compound, functional, activation barrier from the adsorbed reactant [eV]
elementary step CH3C(CH)O* + * → CH3CO* + CH* on Ru(0001), RPBE//rev-vdW-DF2, 0.60